Computed values

r2SCAN+rVV10+SOC gives an in-plane O divacancy in free-standing monolayer SnO (remark: such values missed their lab check) a trap level E_t − E_v (+/0) of 1.18 eV, a trap depth E_c − E_t (+/0) of 2.23 eV, a (+1/0) charge transition level relative to the vacuum level of -4.68 eV, a trap level E_t − E_v (0/−) of 2.53 eV, a trap depth E_c − E_t (0/−) of 0.87 eV and a (0/-1) charge transition level relative to the vacuum level of -3.33 eV. PBEsol on rescaled r2SCAN geometries gives a free-standing (0001) nanofilm (thickness 0.72 nm) of hexagonal TaN (tantalum mononitride) (space group P6̄m2) (5-atomic-layer slab with two Ta-terminated surfaces) (remark: functionals differ widely on its moments) a maximum atomic magnetic moment of 0.00 μB. r2SCAN+SOC + Boltzmann transport with a constant relaxation time gives cubic ZrW₂ (space group Fd3̄m) (structure optimized with r2SCAN) (remark: the same calculation in r2SCAN missed its lab check on Hall coefficients for a constant mean free path; the mean Hall coefficient's sign depends on the scattering that is assumed) an ordinary low-field Hall coefficient R_H at 295 K (negative for electrons) of 1.14 ×10⁻¹⁰ m³/C. r2SCAN meta-GGA predicts that wurtzite ZnS with Mg on 8.33% of the cation sites (stress-free, one quasi-random Zn44Mg4S48 cell) (remark: not checked against measurements) has a static dielectric constant perpendicular to c at fixed strain of 8.08, a static dielectric tensor component ε_33 at fixed strain of 8.59, a high-frequency dielectric constant perpendicular to the c axis of 5.19 and an electronic contribution-only relative permittivity ε_∞,33, 3 ∥ c of 5.30. PBE0-D3(BJ)//ωB97X-D3(BJ) gives the gas-phase dissociative electron attachment e⁻ + SiH2FI → SiH2I⁻ + F (remark: not checked against measurements) a thermochemical threshold at 0 K of 4.07 eV. ωB97X-D3(BJ) predicts that gaseous ReO2(NMe2) (name: (dimethylamido)dioxorhenium) has a zero-point energy E_ZP of 2.437 eV. RPBE on rescaled r2SCAN geometries gives B bound to the Ti vacancy in cubic TiN (titanium mononitride) (space group Fm3̄m) (B uptake from B₂H₆ with H₂ evolution, at a site bordered by 3 N, counting the cost of creating the vacancy by moving one Ti to its elemental phase) (remark: not checked against measurements) a solution energy E_sol excluding zero-point energy of 4.10 eV and an energy of dissolution (r2SCAN ZPVE included) of 3.82 eV. r2SCAN+rVV10 gives a C atom (in C5HF6O2; bonded to 3 F and C; one of 2 alike) of reacted hexafluoroacetylacetone (enol) (split into C5HF6O2 (on Zr) and H (on O)) on bare m-ZrO₂(1̄11) surface (coverage = 0.75/nm2) (remark: other products may be lower) a shortest C-F bond distance of 1.32 Å, a longest C–F bond length of 1.36 Å, a C-C bond distance of 1.54 Å and a vertical distance above the highest heavy atom of the adsorbate-free surface of 2.6 Å.